Simulation summary

Calculations on an O atom (bonded to O and Si of the surface) of reacted atomic O (turned into HO2 (with OH from the slab, on Si)) on α-quartz SiO2(10-10) with 7.6 vicinal silanols per nm² (adsorbate coverage of 0.76 per nm²) with r²SCAN ΔSCF on r²SCAN+rVV10 geometries (remark: its lab check passed, but had no case like this; other products may be lower) yield an O 1s BE shift from the substrate line (initial-state part only) of 1.14 eV.
With r²SCAN ΔSCF on r²SCAN+rVV10 geometries, we obtain for an O atom (bonded to C) of intact adsorbed CO on clean In0.5Ga0.5As(110) (adsorbate coverage of 0.69 per nm²) (remark: not checked against measurements; the alloy is an ordered stand-in) an initial-state contribution to the O 1s core-level shift relative to O bonded to C in gas-phase CO of 1.02 eV.
Calculations on a surface O atom (bonded to H and 2 La, and to Zr of the adsorbate; donating an H bond to O; level with the adsorbate-free surface's top heavy atom; one of 2 alike) beside the adsorbed product of the step O-H* + ZrCl4 → O-ZrCl3* + HCl on hydroxylated hexagonal La2O3(0001) with a surface OH concentration of 10.0 × 10¹⁴ cm⁻² (adsorbate coverage of 0.83 per nm²) with r²SCAN ΔSCF on r²SCAN+rVV10 geometries (remark: its lab check passed, but had no case like this; one of several forms of this termination; the surface is metastable, as it has a lower form; the substrate's O line converged slowly; the product may have lower forms) yield an O 1s BE shift from the substrate line (initial-state part only) of 1.44 eV.
With r²SCAN ΔSCF on r²SCAN+rVV10 geometries, we obtain for an O atom (in C4H10AlO3; bonded to O and C; accepting an H bond from O) of the adsorbed product of the step O-AlEt2* + O3 → O-AlEt(CH2CH2-OOOH)* (earlier: AlEt3 monomer binds at O-H and loses Et as C2H6) on hydroxylated α-Al2O3(0001), with 15.3 bridging OH per nm² (coverage 0.73 per nm²) (remark: its lab check passed, but had no case like this; the product may have lower forms) an O 1s BE shift from the substrate line (initial-state part only) of 3.67 eV.
Calculations on an O atom (bonded to H and C, and to Si of the surface) of intact adsorbed MeOH on bare Si(111), with adatoms and rest atoms (2×2) (adsorbate coverage of 0.65 per nm²) with r²SCAN ΔSCF on r²SCAN+rVV10 geometries (remark: not checked against measurements; the real surface's full reconstruction is left out) yield an initial-state part of the O 1s shift (relative to O bonded to H and C in gaseous MeOH) of 3.83 eV.
With r²SCAN ΔSCF on r²SCAN+rVV10 geometries, we obtain for an O atom (bonded to Ru; one of 3 alike) of intact adsorbed RuO4 on fluorinated wurtzite-phase ZnO(10-10) carrying 11.9 F/nm² (adsorbate coverage of 0.75 per nm²) (remark: not checked against measurements; the surface is metastable, as it has a lower form) an initial-state contribution to the O 1s core-level shift relative to O bonded to Ru in gas-phase RuO4 of 1.23 eV.
Calculations on an O atom (bonded to 1 H at 0.99 Å, 1 Ga at 1.91 Å and 1 Zn at 1.98 Å; bonded to the added H; 1.5 Å into the amorphous InGaZnO4 from the interface) at Fe on Ga's site with added H (charge +1; spin moment 5 μB; 1.6 Å into the amorphous InGaZnO4 from the interface) in a stack of Al2O3 on InGaZnO4 (both amorphous) with PBEsol ΔSCF on HSE06 geometries (remark: atoms' shifts narrowly missed their lab check; one small model of the interface) yield an initial-state component of the O 1s binding-energy shift, referenced to the average peak position inside the pristine a-InGaZnO4 of 0.74 eV and a screening contribution to the O 1s binding-energy shift with respect to the average inside the a-InGaZnO4 without the defect of 0.92 eV.
Calculations on an O atom (bonded to 4 Ga at 1.97 to 2.19 Å; 0.2 Å from the defect's centre; 1.4 Å into the GaN from the interface at the Ga face (0001) of GaN) at an N vacancy (charge 0; spin moment 1 μB; 1.3 Å into the GaN from the interface at the Ga face (0001) of GaN) in a stack of SiO2 on the polar faces of GaN with PBEsol ΔSCF on HSE06 geometries (remark: atoms' shifts narrowly missed their lab check; one small model of the interface; atoms move off their sites) yield an initial-state O 1s binding energy shift relative to the same atom in the defect-free structure of 2.44 eV and a final-state contribution to the O 1s core-level shift relative to the same atom without the defect of -1.21 eV.
Calculations on an O atom (bonded to C, and to Ti of the surface) of intact adsorbed MeCHO on hydroxylated anatase TiO2(001), with 4.7 terminal OH per nm² (coverage 0.78 per nm²) with r²SCAN ΔSCF on r²SCAN+rVV10 geometries (remark: the real surface's full reconstruction is left out; at best metastable, as a reacted form is lower) yield an O 1s BE shift from the substrate line (initial-state part only) of 1.04 eV.
With PBEsol ΔSCF on HSE06 geometries, we obtain for an O atom (bonded to 3 Al at 1.73 to 1.82 Å; 4.3 Å from the defect's centre; 3.0 Å into the amorphous Al2O3 from the interface) at an O vacancy (charge +1; spin moment 1 μB; 0.5 Å into the amorphous Al2O3 from the interface) in a stack of amorphous ZrO2 on amorphous Al2O3 (remark: atoms' shifts narrowly missed their lab check; one small model of the interface) an initial-state O 1s binding energy shift relative to the same atom in the defect-free structure of 0.03 eV and a final-state contribution to the O 1s core-level shift relative to the same atom without the defect of -0.03 eV.
Calculations on hafnium-site tin next to interstitial copper in monoclinic HfO2 (charge +3, atom: O with 1 Cu at 1.83 Å, 2 Hf at 2.18 to 2.20 Å and 1 Sn at 2.29 Å, 1.8 Å from the defect) with r²SCAN ΔSCF (remark: such values missed their lab check) yield an O 1s BE shift due to initial-state effects, relative to the same lattice site in the pristine bulk of 2.02 eV.